Within r2SCAN+rVV10, the (001) surface of RbMgBi (P4/nmm) is found to have a surface energy per unit area of 0.18 J m⁻².

The (012) surface of CrCoB (Pnma) was studied in r2SCAN, where its surface energy per unit area equals 3.09 J m⁻².

The (11-1) surface of SrCd3GeS6 (Cc) was studied in r2SCAN, where its surface energy per unit area equals 0.46 J m⁻².

Within r2SCAN, TaW2Co2NiB3(100) (Pnma) (NM calculation) is found to have a surface energy per unit area of 3.92 J m⁻².

B2 RhIn(211) was studied in r2SCAN, where its surface energy per unit area equals 1.36 J m⁻².

Within r2SCAN, BaSrNiWO6(331) (F-43m) (remark: may be polar) is found to have a surface energy per unit area of 1.22 J m⁻².

Al5Si18C20PN4(010) (Pm) was studied in r2SCAN, where its surface energy per unit area equals 2.86 J m⁻².

Within r2SCAN, a (10-10) slab of akimotoite (MgSiO3) (R-3) is found to have a surface energy per unit area of 1.41 J m⁻².

Within r2SCAN, the (102) surface of Pt2CuAl (P4/mmm) is found to have a surface energy per unit area of 1.61 J m⁻².

Within r2SCAN+rVV10, Mg5In4Ga4Se17(121) (I-4) (remark: perhaps lowered by a distortion) is found to have a surface energy per unit area of 0.64 J m⁻².

Within r2SCAN, a (10-1) slab of Sb2O(SO4)(TeO3) (P-1) is found to have a surface energy per unit area of 0.43 J m⁻².

Within r2SCAN, the (10-17) surface of Ti3Ga2N2 (R-3m) is found to have a surface energy per unit area of 1.18 J m⁻².